Simulation summary

r2SCAN+rVV10 run on KAlTe2 in I-42d finished: ρ = 3.79 g/cc, energy relative to competing phases = 48 meV atom⁻¹, cohesive energy of the solid = 3.32 eV/atom
r²SCAN run on Zn6Mn5Ge2SiN14 in P1 finished: ρ = 5.50 g/cc, energy relative to competing phases = 91 meV atom⁻¹, cohesive energy of the solid = 4.09 eV/atom, electronic density of states at the Fermi level N(EF) = 0.23 per eV per atom
r2SCAN+rVV10 run on B1 ScSb finished: ρ = 5.50 g/cc, energy relative to competing phases = -199 meV atom⁻¹, cohesive energy of the solid = 4.64 eV/atom, electronic density of states at the Fermi level N(EF) = 0.15 per eV per atom [lab value: cohesive energy = 774 kJ/mol (heats of formation)]
r2SCAN+U run on Mg1 O6 Rh2 Ti1 in R3, rhombohedral finished: ρ = 5.99 g/cc, energy relative to competing phases = 12 meV atom⁻¹
r²SCAN run on C1 Cr2 Mo1 N2 in P63mc, hexagonal finished: ρ = 7.09 g/cc, cohesive energy of the solid = 5.49 eV/atom, electronic density of states at the Fermi level N(EF) = 0.104 per eV per atom
r2SCAN+rVV10 run on Hf1 S1 Te1 in P2/m, monoclinic finished: ρ = 6.94 g/cc, energy relative to competing phases = 8 meV atom⁻¹, cohesive energy of the solid = 5.48 eV/atom, electronic density of states at the Fermi level N(EF) = 0.06 per eV per atom
r2SCAN+U run on Cu2MoO4 in I-42d finished: ρ = 5.07 g/cc, energy relative to competing phases = 46 meV atom⁻¹
r²SCAN run on N1 O2 S1 Y3 in P63mc, hexagonal finished: ρ = 4.83 g/cc, energy relative to competing phases = 101 meV atom⁻¹, cohesive energy of the solid = 6.65 eV/atom
r²SCAN run on Be3 Ir1 Mn2 in P63/mmc, hexagonal finished: ρ = 8.12 g/cc, energy relative to competing phases = 69 meV atom⁻¹, cohesive energy of the solid = 4.54 eV/atom, electronic density of states at the Fermi level N(EF) = 0.34 per eV per atom
r²SCAN run on Al1 Ir2 Ti1 in I4/mmm, tetragonal finished: ρ = 13.39 g/cc, energy relative to competing phases = -58 meV atom⁻¹, cohesive energy of the solid = 6.71 eV/atom, electronic density of states at the Fermi level N(EF) = 0.22 per eV per atom
r2SCAN+rVV10 run on Mn1 S2 Zn1 in P-4m2, tetragonal finished: ρ = 3.80 g/cc, energy relative to competing phases = 10 meV atom⁻¹, cohesive energy of the solid = 3.85 eV/atom
r²SCAN run on Fe4 P12 Pa1 in Im-3, cubic finished: ρ = 5.88 g/cc, energy relative to competing phases = -17 meV atom⁻¹, cohesive energy of the solid = 4.42 eV/atom